Simulation summary

gaseous SiCl2(thf)⁺, doublet, cation of: dichloro(tetrahydrofuran)silicon
functional: ωB97X-D3(BJ)
Hirshfeld atomic charge of Si: 0.43 e
Hirshfeld (stockholder) charge of each Cl atom: -0.02 e
Hirshfeld charge on the tetrahydrofuran ligand: 0.59 e
Hirshfeld spin on Si: 0.69
integrated spin density on each Cl atom (Hirshfeld partitioning): 0.12
Hirshfeld spin population on the tetrahydrofuran ligand: 0.08

van der Waals stack of 5 MoS2 sheets in the order AbA, BcB, AbA, CaC, AbA, stacking notation starts at the bottom, capitals mark anions
functional: r2SCAN+rVV10
remark: not checked against measurements
calculated band gap: 1.06 eV

O_i near the a-Al2O3/a-InGaZnO4 interface, z = 0.5 Å into a-InGaZnO4 (z = 0 at interface 1), nearest bonded atoms 1 O at q = +2, 2 Ga and 1 Zn at q = -2
functional: r²SCAN
remark: one site in one model; the glass itself may hold the carrier; the same calculation in HSE06 missed its lab check
Et − Ev (+2/+1), a-InGaZnO4: 0.30 eV
Et − Ev (+1/0), a-InGaZnO4: 0.54 eV

Si(100)-(2×1), with one H on each dimer atom, reaction Si-H* + Hf(NEtMe)4 → Si-NEtMe* + HfH(NEtMe)3 (Hf(NEtMe)4 = tetrakis(ethylmethylamido)hafnium), 1.18 nm² cell
functional: rev-vdW-DF2//r2SCAN+rVV10
remark: not checked against measurements
reaction energy from the separated reactants to the adsorbed products: -0.39 eV
ΔE_rxn (separated reactants → separated products): 0.37 eV
E_des of the gaseous product: 0.76 eV

α-cristobalite SiO2(101) surface with 4.9 single silanol groups per nm², C atom (in a molecule with no bond to the surface; bonded to O and 2 C; one of 2 alike) of intact adsorbed 2,2,6,6-tetramethyl-3,5-heptanedione (enol), 0.61 nm⁻² coverage
functional: HSE06 ΔSCF on r2SCAN+rVV10 geometries
remark: not checked against measurements
core-level C 1s binding-energy shift (relative to C bonded to O and 2 C in gaseous Hthd, 1.32, 1.37 and 1.51 Å from its heavy neighbours): 0.51 eV

missing O atom near the interface of amorphous HfO2 with amorphous SiO2, distance to interface 1 = 5.5 Å, in a-HfO2, Hf coordination number 3
functional: HSE
remark: one site in one model
M_tot (spin) for charge state 0: 0.00 Bohr magnetons
d_min(Hf–Hf) across the vacancy, q = 0: 2.99 Å

the reaction CH3C(CH2)N* + O* → CH3C(CH)N* + OH* on Mo(321)
functional: optB88-vdW//rev-vdW-DF2
remark: not checked against measurements
reaction energy E_rxn, non-interacting separate adsorbates: 0.17 eV

Ir [Fm-3m], Co on Ir's site at the intrinsic stacking fault on (111)
functional: r²SCAN
μ(Co) at the nearest site to the fault plane: 2.08 Bohr magnetons
m_Co away from the fault (bulk-like site): 1.98 Bohr magnetons

hafnium dioxide [Pca21, orthorhombic], W dopant on a Hf site (W_Hf)
functional: DD-RSH-CAM
remark: spin-orbit coupling matters here, and is left out; less sure for a partly filled d or f shell
(−/3−) defect level above the top of the valence band: 6.02 eV
(−/3−) defect level below the bottom of the conduction band: 1.09 eV
(3−/4−) defect level above the top of the valence band: 6.16 eV
(3−/4−) defect level below the bottom of the conduction band: 0.94 eV

Ru(0001), with a full layer of H in fcc hollows, C atom (in C4HF6; bonded to 2 F and C) of reacted hexafluorobutadiene (turned into C4HF6 (with H from the slab, on Ru)), coverage 0.99 per nm²
functional: r2SCAN on r2SCAN+rVV10 geometries
remark: other products may be lower
ground-state Bader charge of C: 1.08 e
net Bader charge of the core-ionized carbon atom, core-hole charge included: 0.24 e
ΔN_Bader of the adsorbate (core-hole state minus ground state, overestimates charge transfer): 0.65

HfF4(100) surface, reaction Hf* + 4 F* + 2 SiH4(g) → Hf vacancy + HfH2F2(g) + 2 SiH3F(g) at a top Hf atom (originally bonded to 6 F), 1.52 nm² surface cell
functional: rev-vdW-DF2//r2SCAN+rVV10
remark: r2SCAN+rVV10 missed its lab check on which materials etch
total reaction energy per atom removed: 4.87 eV

the gas-phase reaction WO2Cl2 + NH3 → WO2Cl(NH2) + HCl
functional: transition-state theory on ωB97M-V//PBE0-D3(BJ)
remark: not checked against measurements; the barrier from the reactants' complex may be much higher
base-10 logarithm of the per-molecule reaction rate in s⁻¹ at 200 °C and p(co-reactant) = 100 Pa: -4.2
base-10 logarithm of the per-molecule reaction rate in s⁻¹ at 300 °C and p(co-reactant) = 100 Pa: -3.0
base-10 logarithm of the per-molecule reaction rate in s⁻¹ at 400 °C and p(co-reactant) = 100 Pa: -2.1

GdScO3 crystallized in a perovskite lattice, 0% biaxially strained (001) film, P21/m structure, pseudo-cubic axes a ≤ b, single-domain fixed-strain response at 0 K
functional: LDA
remark: not checked against measurements; functionals give different space groups
secant permittivity along the film normal between ±1 MV/cm: 23.0
induced polarization along the film normal at E = 1 MV/cm: 1.95 μC/cm²
electrostatic energy density stored at 1 MV/cm along the film normal: 0.97 J/cm³

indium gallium oxide (amorphous, 1 In per 1 Ga), O atom (bonded to 2 In and 1 Ga at 1.84 to 2.10 Å), pristine, quenched model 3
functional: HSE06 on r2SCAN geometries
remark: such values missed their lab check; a learned potential made the glass
NQCC C_Q for ¹⁷O: 5.54 MHz

phosphorus segregated at the Ru(0001)∥Ta-terminated WC-type TaN(0001) coincidence interface, area per solute 1.01 nm², supercell with 16:13 surface cells, rotation angle 13.9°, in-plane strains in TaN of 2.2% and 2.2%
functional: r²SCAN
remark: not checked against measurements; an idealized interface, with no sites tried inside the TaN
min E_seg vs. substitutional solute in bulk Ru (E_seg < 0: segregation favored): -1.52 eV

gaseous InCpMe2, name: (cyclopentadienyl)dimethylindium
functional: PBE0-D3(BJ)//ωB97X-D3(BJ)
remark: not checked against measurements
ionization energy without geometry relaxation: 7.87 eV
adiabatic ionisation energy: 7.38 eV
adiabatic electron affinity (rearranged anion): 0.55 eV
VDE of the rearranged anion: 1.46 eV